compound  system  method  remark  transition level above valence band of 4H-SiC (+2/+1) [eV]  transition level above valence band of 4H-SiC (+1/0) [eV]  transition level above valence band of 4H-SiC (0/-1) [eV]
interstitial C near the interface between nitrided SiO₂ and the polar faces of 4H-SiC  5.4 Å into the 4H-SiC from interface 2, the C face, (000-1), of 4H-SiC against nitrided SiO2, bonded to 1 C + 2 Si at charge +2, bonded to 4 Si at charge -2  HISS  one site in one model; the same calculation in HSE06 missed its lab check  0.88  1.66  3.17